Computed values

r2SCAN predicts that orthorhombic intermetallic Sc4Ni3Rh [Pmmm] has a median phonon energy weighted by contribution to the resistivity at 77 K of 13 meV.

r2SCAN predicts that tetragonal intermetallic La2Au3GaAl4 [P-4m2] has a median phonon energy weighted by contribution to the resistivity at 77 K of 9.7 meV.

PBEsol gives monoclinic intermetallic Mg3Co2Ga7 [C2/c] a median phonon energy weighted by contribution to the resistivity at 77 K of 14 meV.

r2SCAN predicts that NiPt3Si4 [P21/m] has a median phonon energy weighted by contribution to the resistivity at 77 K of 11 meV.

PBEsol + SOC predicts that tetragonal intermetallic BaZn2Sn2 [P4/nmm] has a median phonon energy weighted by contribution to the resistivity at 77 K of 7.9 meV.

r2SCAN gives orthorhombic intermetallic NbPt2 [Immm] a median phonon energy weighted by contribution to the resistivity at 77 K of 14 meV.

PBEsol + SOC gives orthorhombic tantalum boride (Ta3B4) [Immm] a median phonon energy weighted by contribution to the resistivity at 77 K of 20 meV.

r2SCAN predicts that BaAg [Pnma] has a median phonon energy weighted by contribution to the resistivity at 77 K of 6.8 meV.

r2SCAN predicts that orthorhombic As4Sc5Se [Immm] has a median phonon energy weighted by contribution to the resistivity at 77 K of 22 meV.

PBEsol + SOC gives cubic intermetallic MgPdSn [F-43m] a median phonon energy weighted by contribution to the resistivity at 77 K of 10 meV.

PBEsol + SOC gives tetragonal B2CRh2Th [I4/mmm] a median phonon energy weighted by contribution to the resistivity at 77 K of 12 meV.

r2SCAN predicts that A7 elemental phosphorus [R-3m] has a median phonon energy weighted by contribution to the resistivity at 77 K of 14 meV.

r2SCAN gives Sc3Rh5B2 [P4/mbm] a median phonon energy weighted by contribution to the resistivity at 77 K of 15 meV.

r2SCAN predicts that orthorhombic neodymium iridium germanide (NdIrGe) [Pnma] has a median phonon energy weighted by contribution to the resistivity at 77 K of 9.3 meV.

PBEsol + SOC gives cubic nickel zinc antimonide (NiZnSb) [F-43m] a median phonon energy weighted by contribution to the resistivity at 77 K of 14 meV.

r2SCAN gives Rh2Sb [Pnma] a median phonon energy weighted by contribution to the resistivity at 77 K of 12 meV.